Simulation summary

tetragonal P42/nmc ZrO2 with Li substituting 6.25% of the cation sites and charge-compensating vacancies on 4.69% of the O sites, 0 GPa, Zr30Li2O61 quasirandom supercell, single configuration; r2SCAN+rVV10; mean BEC of Li: 1.15 e; mean BEC of Zr: 5.35 e; mean BEC of O: -2.67 e